Simulation summary

BaAu2SnS2Se2 (C2) by vdW-DF3-opt1 (remark: doubtful: it includes the strain energy of another functional's geometry) → enthalpy of formation -0.76 eV per atom
Cu5Sb (C2/m) by GGA-PBEsol → enthalpy of formation 0.08 eV per atom
Ti2GaN (P63/mmc) by PET-OMAD-S (machine-learned potential) → enthalpy of formation -1.36 eV per atom
Ga3P2As (P3m1) by GGA-PBEsol → enthalpy of formation -0.37 eV per atom
ordered AlP0.5As0.25Sb0.25 (R3m) by r²SCAN → enthalpy of formation -0.54 eV per atom
NaGaH2 (Cmcm) by BLYP (remark: doubtful: it includes the strain energy of another functional's geometry) → enthalpy of formation -0.23 eV per atom
WTa2V3C3 (P3m1) by GGA-PBEsol → enthalpy of formation -0.49 eV per atom
NbSnSSe3 (P3m1) by r2SCAN+rVV10 (remark: doubtful: it includes the strain energy of another functional's geometry) → enthalpy of formation -0.58 eV per atom
NbAs2 (niobium diarsenide) (P6422) by PET-OMat-S (machine-learned potential) → enthalpy of formation -0.26 eV per atom
ordered InP0.75As0.25 (R3m) by GGA-PBEsol → enthalpy of formation -0.20 eV per atom
BeZn3S2Se2 (Amm2) by r2SCAN+rVV10 → enthalpy of formation -0.94 eV per atom
ordered Cd0.2Zn0.8O (C2/m) by SCAN+rVV10 (remark: doubtful: it includes the strain energy of another functional's geometry) → enthalpy of formation -1.49 eV per atom
Pt3RhCu2Al6 (I4mm) by r²SCAN → enthalpy of formation -0.77 eV per atom
Pb2Ge3C (Cm) by GAM → enthalpy of formation 0.68 eV per atom
GaSc2In3N6 (P3m1) by PET-OMat-S (machine-learned potential) → enthalpy of formation -0.49 eV per atom
Co4RuWSi4 (Cmmm) by MACE-MPA-0 (machine-learned potential) → enthalpy of formation -0.19 eV per atom
CaCdH2O2F2 (Pm) by r²SCAN → enthalpy of formation -2.26 eV per atom
V3Al (Pm-3n) by r²SCAN (remark: doubtful) → enthalpy of formation -0.17 eV per atom
Y3AlIn2O9 (Cc) by MACE-MPA-0 (machine-learned potential) → enthalpy of formation -2.95 eV per atom
Pt2CuAl (Cmmm) by SCAN → enthalpy of formation -0.83 eV per atom
Sc4LiMg (P-1) by r²SCAN → enthalpy of formation 0.04 eV per atom
SrAg (R-3m) by PET-MAD-S 1.6 (machine-learned potential) → enthalpy of formation -0.22 eV per atom
ScPd2CuGa2 (P-3m1) by GGA-PBEsol → enthalpy of formation -0.63 eV per atom
Ba4Ir2Pt2C3N (Fmmm) by SG4 → enthalpy of formation -0.16 eV per atom